Calculated properties

We ran r²SCAN on BaSrZr2O6 [I-42m] and found that its density is 5.81 g/cm³, its energy above competing phases is 14 meV/atom and its cohesive energy is 6.81 eV/atom.

When Ag3AsSe3 [R3c] is calculated with r²SCAN+rVV10, the density is 6.57 g/cm³, the energy above competing phases is 21 meV/atom and the cohesive energy is 3.07 eV/atom.

When Cu2S (chalcocite, P21/c) is measured, the density is 5.65 g/cm³ (298 K). When Cu2S (phase not stated) is measured, the cohesive energy is 3.55 eV per atom (heats of formation). When Cu2S [Pn-3m] is calculated with r²SCAN, the density is 4.47 g/cm³ and the cohesive energy is 3.70 eV/atom.

As measured, UNi2 (P63/mmc) has a density of 13.46 g/cm³ (C14). When C14 Laves phase UNi2 is calculated with PBE, the density is 13.61 g/cm³, the energy above competing phases is 0 meV/atom, the cohesive energy is 5.51 eV/atom and the states at Fermi level is 1.58 per eV per atom.

As measured, AlO(OH) (diaspore, Pnma) has a density of 3.4 g/cm³. When AlO(OH) [Cmc21] is calculated with r²SCAN, the density is 3.11 g/cm³, the energy above competing phases is 6 meV/atom and the cohesive energy is 5.39 eV/atom.

When LiMnSe2 [P3m1] is calculated with r²SCAN, the density is 3.80 g/cm³, the energy above competing phases is 182 meV/atom, the cohesive energy is 3.31 eV/atom and the states at Fermi level is 0.48 per eV per atom.

We ran r²SCAN on PtBe [P2_13] and found that its density is 14.34 g/cm³, its energy above competing phases is 111 meV/atom, its cohesive energy is 5.39 eV/atom and its states at Fermi level is 0.28 per eV per atom.

When Li2Mn(OH)6 [R3] is calculated with r²SCAN+rVV10, the density is 2.74 g/cm³, the energy above competing phases is 45 meV/atom and the cohesive energy is 4.04 eV/atom.

We ran r²SCAN on perovskite CaCoH3 and found that its density is 3.87 g/cm³ and its cohesive energy is 3.28 eV/atom.

When LiSbBr6 [R-3] is calculated with r²SCAN+rVV10, the density is 4.46 g/cm³ and the cohesive energy is 2.40 eV/atom.

We ran r²SCAN on KAg2Bi [Cmmm] and found that its density is 5.63 g/cm³, its energy above competing phases is 176 meV/atom, its cohesive energy is 2.29 eV/atom and its states at Fermi level is 0.27 per eV per atom.

We ran r²SCAN on SrCo2B2 [I4/mmm] and found that its density is 5.53 g/cm³, its energy above competing phases is -29 meV/atom, its cohesive energy is 5.01 eV/atom and its states at Fermi level is 0.22 per eV per atom.